Compound; Space group; Case; Method; Remark; Result
tetragonal HfNb3S8; I-42m; -; r2SCAN meta-GGA; doubtful; average DOS within approximately ±0.4 eV of the Fermi level 0.735 states/eV per atom
monoclinic WZrSi2O8; Pm; at the lattice parameters of WGeSi2O8; r2SCAN meta-GGA; -; average DOS within approximately ±0.4 eV of the Fermi level 0.177 states/eV per atom
CoZn5O6; P3m1; -; LAK; doubtful; "average DOS within approximately ±0.4 eV of the Fermi level 0.030 states/eV per atom; spin polarisation near the Fermi level -70.72 %"
hexagonal NbReB4; P-6m2; -; DFT (PBE); -; average DOS within approximately ±0.4 eV of the Fermi level 0.304 states/eV per atom
trigonal GaSc2B3Sb6; P3m1; at the lattice parameters of GaAl2B3Sb6; r2SCAN meta-GGA; -; average DOS within approximately ±0.4 eV of the Fermi level 0.207 states/eV per atom
tetragonal La2CoO4; I4/mmm; spin-paired calculation; DFT-LDA; doubtful: the average over energy may be far from the value at the Fermi level itself, and can even change the other way; average DOS within approximately ±0.4 eV of the Fermi level 0.461 states/eV per atom
tetragonal Ba2La2MnO6; I4/mmm; -1% uniaxial strain parallel to [110]; PW91; doubtful; "average DOS within approximately ±0.4 eV of the Fermi level 0.195 states/eV per atom; spin polarisation near the Fermi level -29.67 %"
monoclinic HfRu2IrO8; C2/m; +2.4% strain along [100], no Poisson relaxation; DFT (PBE); -; "average DOS within approximately ±0.4 eV of the Fermi level 0.673 states/eV per atom; strain energy 5.152 meV per atom; stress along the uniaxial loading direction (positive for tension) 6.414 GPa"
hexagonal Nb3MnSe6; P6_322; -; DFT (PBEsol); -; "average DOS within approximately ±0.4 eV of the Fermi level 0.376 states/eV per atom; spin polarisation near the Fermi level 46.94 %; largest atomic spin magnetic moment 3.685 μB"
TiSeTe; Pm; -; r2SCAN+rVV10; -; average DOS within approximately ±0.4 eV of the Fermi level 0.375 states/eV per atom
CoNiO2; Fd-3m; -; DFT (PBE); doubtful; average DOS within approximately ±0.4 eV of the Fermi level 1.147 states/eV per atom
trigonal NbWAl10; P312; under biaxial strain of -1.5% in the (0001) plane; DFT (PBEsol); doubtful; average DOS within approximately ±0.4 eV of the Fermi level 0.299 states/eV per atom